PBEsol gives the (11-20) surface of InGaAlP3 (P3m1) (7.9 Å film) a calculated band gap of 1.3 eV.
PBE gives the neutral hydrogen vacancy (V_H) in Ba3CaH8 (Pm-3m) (48-atom supercell, referenced to the pure elements) a formation energy E_f of 0.2 eV.
r2SCAN gives a (110)-oriented Rb2NaCoF6 surface (Fm-3m) (film 6.1 angstroms in thickness) a mean nearest-neighbor separation of 2.114 Å, an extent of the slab's atomic coordinates along the surface normal of 5.373 Å and a min. internuclear distance of 1.842 Å.
PBEsol gives the (11-20) surface of InBP2 (R3m) (7.3 Å film) a specific surface energy of 0.3 J/m2.
PET-OMAD-S+D3(BJ) (machine-learned potential) predicts that Sn4S3Se5 (Pm) has a min. optical phonon freq. at Γ (imag. as negative) of 43.70 cm^-1.
r2SCAN+D3(BJ) gives Al3InAs2Sb2 (Fmm2) (remark: doubtful: it includes the strain energy of another functional's geometry) an E_form of -0.3 eV per atom.
PBEsol gives a (010)-oriented Ga2Al3NP4 surface (Cm) (film 5.6 angstroms in thickness) a mean nearest-neighbor separation of 2.150 Å, an extent of the slab's atomic coordinates along the surface normal of 4.330 Å and a min. internuclear distance of 1.819 Å.
PBEsol gives a substitutional phosphorus impurity at the tellurium site (P_Te) (site 1 of 6) in a sheet of BiSb3Te6 (sublattice concentration 1/12) (remark: doubtful) a vacuum work function of 5.1 eV.